Computed values

| Formula | Symmetry | Theory | Longitudinal sound speed in the polycrystalline material [km/s] | Shear sound speed (polycrystalline) [km/s] | Debye characteristic temperature from elastic data [K] |
|---|---|---|---|---|---|
| Zn2CdGe3As6 | C2 | DFT (PBEsol) | 4.434 | 2.398 | 279.2 |
| ScTiAl6 | Fm-3m | DFT (r2SCAN) | 8.009 | 4.901 | 636.4 |
| ScRh3C | Pm-3m | DFT (r2SCAN) | 6.292 | 3.224 | 451.2 |
| Sr2AgZn | Fm-3m | MACE-MPA-0 (machine-learned potential) | 3.022 | 1.778 | 187.0 |
| In2AlGaB2P6 | P1 | PET-OMat-S (machine-learned potential) | 6.333 | 3.658 | 454.2 |
| MgZnHg2O4 | P-1 | DFT (PBEsol) | 4.021 | 1.978 | 280.7 |
| Zr6SnSi | Pm-3 | DFT (PBEsol) | 4.947 | 2.489 | 303.7 |
| Cu2Al2SeS3 | Pm | DFT (PBEsol) | 2.669 | 1.496 | 174.2 |
| ScTi7 | P-6m2 | DFT (PBEsol) | 6.249 | 3.376 | 433.1 |
| LiTaOsSn | F-43m | PET-OMat-S (machine-learned potential) | 4.730 | 2.536 | 334.3 |
| Mg4AsPN6 | Cm | DFT (r2SCAN) | 8.712 | 4.901 | 722.4 |
| Ba2Al3GaO8 | P1 | hybrid DFT (HSE06) | 5.667 | 3.048 | 409.8 |
| SnSi5Ge4 | Imm2 | PET-OMAD-S (machine-learned potential) | 5.596 | 3.222 | 378.7 |
| KPN2 | Fd-3m | MACE-MPA-0 (machine-learned potential) | 9.482 | 5.501 | 768.2 |
| TaVNi6 | Cmmm | DFT (PBEsol) | 6.036 | 3.198 | 473.4 |
| TiZrMoIr | F-43m | PET-OMat-S (machine-learned potential) | 5.218 | 2.647 | 345.8 |